Calculated properties

* SrCa3Pb6Ga2 [R3m]: DFT (PBEsol) ΔE_f -0.32 eV/atom